Simulation summary

| crystal | case | theory | effective CN of N | average bond distance of N to its bonded neighbors [Å] |
|---|---|---|---|---|
| Zn/Ge co-doped rocksalt AlN with 16.7% Zn and 16.7% Ge on the cation sites | zero stress, one Al32Zn8Ge8N48 special quasirandom structure (SQS) | r2SCAN+rVV10 | 5.8 | 2.044 |
| layered hexagonal (held flat) AlN with Ca on 16.7% of the cation sites and Hf on 16.7% of the cation sites | clamped to the wurtzite phase's (0001) plane at +1% biaxial strain, one quasi-random Al32Ca8Hf8N48 cell | r2SCAN+rVV10 | 3.4 | 1.927 |